{"formula": "saddle point for S diffusing into stepped Ir(211)", "case": "θ_S = 1.4 atoms/nm², between the lowest surface minimum and the lowest subsurface minimum at depth ≤ 2.15 Å", "xc": "rev-vdW-DF2", "remark": "the saddle leads to a state with a displaced host atom", "signed vertical distance of S above the clean slab's top atoms [angstrom]": -1.37, "distance between S and the closest Ir atom [angstrom]": 2.21, "Bader charge of the sulfur atom [e]": -0.14}